Simulation summary

amorphous InGaZnO4 of low density (4.75 g/cm³), Ga atom (bonded to 4 O; 3.64 Å from the defect) at an O vacancy holding two H (charge 0; as two H on metals; the missing O was bonded to 1 Ga and 2 Zn; nearest metals Ga at 1.8 Å, Zn at 2.0 Å, Zn at 2.8 Å, In at 2.9 Å and Ga at 3.7 Å) / LAK on r²SCAN geometries (remark: such values missed their lab check; a learned potential made the glass) / ⁷¹Ga NMR quadrupolar coupling parameter C_Q -9.7 MHz